| Formula | Symmetry | Case | Method | Remark | Result |
|---|---|---|---|---|---|
| bare W(110) | - | surface W atom (bonded to 10 W, and to C of the adsorbate; level with the adsorbate-free surface's top heavy atom) beside intact adsorbed Ru(EtCp)2, coverage 0.88 per nm² | r2SCAN on r2SCAN+rVV10 geometries | partly dissociated, with a bond stretched by over 18% | ground-state partial charge on W from Bader analysis 0.13 e; QTAIM charge of W in the presence of the core hole, including the hole's charge -0.45 e |
| Ru | P6_3/mmc | substitutional tungsten, periodic simulation cell of 96 sites | DFT (r2SCAN) | - | QTAIM atomic charge q(W) 0.88 e; nearest W–Ru separation 2.66 angstrom; W off-site displacement 0.00 angstrom; number of nearest neighbors of the W atom 12; relaxation volume 2.4 Å3; lowest eigenvalue of the elastic dipole tensor 4.7 eV |